r2SCAN predicts that a neutral Al$_{\mathrm{P}}$ center (next to 1 Al and 3 In) in monoclinic AlIn$_{4}$P$_{2}$As$_{3}$ (space group Cm) (30-atom cell) has an average nearest-neighbor outward relaxation at the defect site of 0.076 Å and a maximum host-atom displacement of 0.148 Å. r2SCAN predicts that a neutral Rh vacancy (site 2 of 3) in Rh5NiIn6 (space group P2/m) (24-atom cell) has an average nearest-neighbor outward relaxation at the defect site of -0.020 Å and a maximum host-atom displacement of 0.071 Å. HSE06 predicts that a neutral Zn-on-Cd antisite in CdZnTe2 (space group P3m1) (36-atom cell) has an average nearest-neighbor outward relaxation at the defect site of -0.134 Å and a maximum host-atom displacement of 0.151 Å. r2SCAN predicts that a neutral Zr-on-Fe antisite (next to 4 Fe and 6 Ga) in ZrFe5Ga7 (space group Cm) (26-atom cell) has an average nearest-neighbor outward relaxation at the defect site of 0.105 Å and a maximum host-atom displacement of 0.259 Å. r2SCAN predicts that a neutral Ti$_{\mathrm{Ta}}$ center (next to 12 Co and 4 Ta) in tetragonal Co$_{8}$Ta$_{3}$Ti (space group P-4m2) (24-atom cell) has an average nearest-neighbor outward relaxation at the defect site of -0.008 Å and a maximum host-atom displacement of 0.017 Å. r2SCAN gives a neutral Hf vacancy in HfVMn4 (space group F-43m) (24-atom cell) (remark: doubtful) an average nearest-neighbor outward relaxation at the defect site of -0.062 Å and a maximum host-atom displacement of 0.076 Å. r2SCAN predicts that a neutral V$_{\mathrm{Si}}$ center (next to 3 Ti and 3 W) in trigonal Ti$_{2}$WC$_{2}$Si (space group P3m1) (48-atom cell) has an average nearest-neighbor outward relaxation at the defect site of 0.057 Å and a maximum host-atom displacement of 0.153 Å. r2SCAN predicts that a neutral V$_{\mathrm{P}}$ center in tetragonal Al$_{2}$PAs (space group P-4m2) (32-atom cell) (remark: doubtful: the cell's symmetry or starting geometry may have kept it from a lower structure) has an average nearest-neighbor outward relaxation at the defect site of -0.164 Å and a maximum host-atom displacement of 0.197 Å. r2SCAN gives a neutral V$_{\mathrm{K}}$ center in perovskite NiKF$_{3}$ (40-atom cell) an average nearest-neighbor outward relaxation at the defect site of 0.065 Å and a maximum host-atom displacement of 0.065 Å. r2SCAN predicts that a neutral V$_{\mathrm{Ag}}$ center in tetragonal In$_{2}$AgNb (space group P4/mmm) (32-atom cell) has an average nearest-neighbor outward relaxation at the defect site of -0.033 Å and a maximum host-atom displacement of 0.074 Å. r2SCAN predicts that a neutral Pd vacancy in K2PdO2 (space group Cmc21) (30-atom cell) has an average nearest-neighbor outward relaxation at the defect site of 0.301 Å and a maximum host-atom displacement of 0.346 Å. r2SCAN gives a neutral V$_{\mathrm{Ge}}$ center (site 1 of 4) in triclinic Cu$_{2}$GeTe$_{3}$ (space group P1) (24-atom cell) an average nearest-neighbor outward relaxation at the defect site of -0.139 Å and a maximum host-atom displacement of 0.189 Å. r2SCAN predicts that a neutral V$_{\mathrm{In}}$ center (site 5 of 5) in monoclinic GaIn$_{5}$P$_{3}$As$_{3}$ (space group Cm) (36-atom cell) has an average nearest-neighbor outward relaxation at the defect site of -0.190 Å and a maximum host-atom displacement of 0.255 Å. r2SCAN gives a neutral Si$_{\mathrm{Pd}}$ center (11-fold site) in hexagonal Pd$_{6}$BaSi$_{4}$ (space group P-6m2) (33-atom cell) an average nearest-neighbor outward relaxation at the defect site of 0.024 Å and a maximum host-atom displacement of 0.057 Å. r2SCAN predicts that a neutral V$_{\mathrm{Y}}$ center (site 1 of 2) in trigonal Y$_{2}$Cu$_{2}$GeSn (space group P3m1) (24-atom cell) has an average nearest-neighbor outward relaxation at the defect site of -0.058 Å and a maximum host-atom displacement of 0.281 Å. r2SCAN predicts that a neutral Rh vacancy in TiRhAl5 (space group P4/mmm) (28-atom cell) has an average nearest-neighbor outward relaxation at the defect site of -0.070 Å and a maximum host-atom displacement of 0.071 Å. HSE06 predicts that a neutral Te-on-Se antisite (site 2 of 2) in Cd4SSe2Te (space group Pma2) (32-atom cell) has an average nearest-neighbor outward relaxation at the defect site of 0.133 Å and a maximum host-atom displacement of 0.140 Å. r2SCAN gives a neutral V$_{\mathrm{Ba}}$ center (site 1 of 2) in triclinic WBaN$_{3}$ (space group P1) (30-atom cell) an average nearest-neighbor outward relaxation at the defect site of 0.102 Å and a maximum host-atom displacement of 0.232 Å. r2SCAN gives a neutral Sr-on-Ca antisite in SrCa2Ir (space group Cmcm) (24-atom cell) an average nearest-neighbor outward relaxation at the defect site of 0.040 Å and a maximum host-atom displacement of 0.057 Å. r2SCAN+rVV10 gives a neutral V$_{\mathrm{S}}$ center (site 3 of 4) in hexagonal Mo$_{2}$TaZrS$_{8}$ (space group P-6m2) (36-atom cell) an average nearest-neighbor outward relaxation at the defect site of 0.054 Å. r2SCAN predicts that a neutral V$_{\mathrm{Cd}}$ center (site 2 of 2) in triclinic BiCdSb (space group P1) (36-atom cell) has an average nearest-neighbor outward relaxation at the defect site of -0.074 Å and a maximum host-atom displacement of 0.406 Å. r2SCAN predicts that a neutral V$_{\mathrm{Ni}}$ center in tetragonal Ni$_{2}$PdS$_{4}$ (space group I4$_{1}$/amd) (28-atom cell) has an average nearest-neighbor outward relaxation at the defect site of 0.025 Å and a maximum host-atom displacement of 0.051 Å. r2SCAN gives a neutral Sr vacancy in Sr2CaMoN4 (space group Pmn21) (32-atom cell) an average nearest-neighbor outward relaxation at the defect site of 0.102 Å and a maximum host-atom displacement of 0.309 Å. r2SCAN predicts that a neutral V$_{\mathrm{Rh}}$ center in triclinic In$_{3}$Rh$_{2}$La$_{3}$ (space group P-1) (32-atom cell) has an average nearest-neighbor outward relaxation at the defect site of -0.027 Å and a maximum host-atom displacement of 0.154 Å.